First-principles data

PBEsol on HSE06 geometries gives an O vacancy with added 2 F (charge 0; 0.2 Å into the amorphous HfO2 from the interface; nearest its centre are F at 1.1 Å, F at 1.3 Å and Hf at 1.9 Å) in a stack of amorphous InGa₃Zn₂O₈ with an amorphous HfO₂ overlayer (remark: atoms' shifts narrowly missed their lab check; one small model of the interface; includes a wider rearrangement of the stack; a lower structure may be missing) an initial-state Ga 2p XPS shift produced by the defect at a single atomic site 3.5 Å from its center of 0.05 eV, a defect-induced initial-state O 1s binding-energy shift for one atom 3.6 Å from the defect center (3rd highest value among 3 site types at that distance) of -0.41 eV, a defect-induced ΔEB(O 1s) (initial state, one atom 3.6 Å from the defect center, 2nd highest of 3 distinct values there) of -0.03 eV, an initial-state O 1s BE shift due to the defect for the atom with the highest of 3 distinct values 3.6 Å from its center of 0.03 eV, an initial-state O 1s XPS shift produced by the defect at a single atomic site 3.8 Å from its center of -0.13 eV and an initial-state Hf 4f XPS shift produced by the defect at a single atomic site 3.9 Å from its center of 0.12 eV.
PBEsol on HSE06 geometries gives an O vacancy with added F (charge +1; 4.0 Å into the amorphous InGaZnO4 from the interface; nearest its centre are F at 0.0 Å, Ga at 1.8 Å and Zn at 2.4 Å) in a stack of model 2 of an amorphous SiO₂ film on amorphous InGaZnO₄ (remark: atoms' shifts narrowly missed their lab check; one small model of the interface; includes a wider rearrangement of the stack; atoms move off their sites) an initial-state Ga 2p XPS shift produced by the defect at a single atomic site 3.1 Å from its center of 0.14 eV, an initial-state Zn 2p XPS shift produced by the defect at a single atomic site 3.2 Å from its center of -0.06 eV, an initial-state Ga 2p XPS shift produced by the defect at a single atomic site 3.4 Å from its center of 0.29 eV and an initial-state O 1s XPS shift produced by the defect at a single atomic site 3.4 Å from its center of 0.20 eV.
PBEsol on HSE06 geometries predicts that an N vacancy (charge +3; 5.8 Å into the Al0.25Ga0.75N from the interface at the N face (000-1) of Al0.25Ga0.75N; nearest its centre are Al at 2.4 Å, Ga at 2.4 Å and Ga at 2.4 Å) in a stack of Al₀.₂₅Ga₀.₇₅N capped with Si₃N₄ on its polar surfaces (remark: atoms' shifts narrowly missed their lab check; one small model of the interface) has an initial-state Ga 2p XPS shift produced by the defect at a single atomic site 3.3 Å from its center of 1.21 eV.
PBEsol on HSE06 geometries predicts that interstitial H (charge -1; 4.9 Å into the GaN from the interface at the N face (000-1) of GaN; nearest its centre are H at 0.0 Å, Ga at 1.8 Å and Ga at 1.8 Å) in a stack of Al₂SiO₅/GaN(0001) interface (remark: atoms' shifts narrowly missed their lab check; one small model of the interface) has a defect-induced Ga 2p core-level binding energy shift (initial-state approximation, mean of 2 atoms at 2.7 Å from the defect centre) of -0.34 eV, a defect-induced Ga 2p core-level binding energy shift (initial-state approximation, mean of 2 atoms at 3.7 Å from the defect centre) of -0.42 eV, an initial-state Ga 2p XPS shift produced by the defect at a single atomic site 3.8 Å from its center of -0.43 eV and an initial-state N 1s XPS shift produced by the defect at a single atomic site 3.8 Å from its center of -0.41 eV.
PBEsol on HSE06 geometries gives interstitial H (charge -1; 1.1 Å into the β-Ga2O3 from the interface; nearest its centre are H at 0.0 Å, Ga at 1.6 Å and Ga at 2.1 Å) in a stack of amorphous SiO2 on β-Ga2O3(-201) (remark: atoms' shifts narrowly missed their lab check; one small model of the interface; includes a wider rearrangement of the stack; a lower structure may be missing) an initial-state Ga 2p XPS shift produced by the defect at a single atomic site 1.6 Å from its center of -0.72 eV, an initial-state Ga 2p XPS shift produced by the defect at a single atomic site 2.1 Å from its center of -0.10 eV, an initial-state Ga 2p XPS shift produced by the defect at a single atomic site 2.6 Å from its center of -0.50 eV, an initial-state O 1s XPS shift produced by the defect at a single atomic site 2.6 Å from its center of -1.07 eV, a defect-induced ΔEB(O 1s) (initial state, one atom 2.7 Å from the defect center, lower of 2 distinct values there) of -0.90 eV and a defect-induced O 1s core-level binding energy shift (initial-state approximation, single atom at 2.7 Å from the defect centre, higher-valued of 2 groups there) of -0.40 eV.